Within SevenNet-l3i5 (machine-learned potential), trigonal intermetallic Cr3NiPb4 (No. 164) is found to have a cell volume per atom of 23.1 Å³/atom.
Within DFT-PBEsol, Pb3SeTe2 (P-3m1) is found to have a cell volume per atom of 31.5 Å³/atom.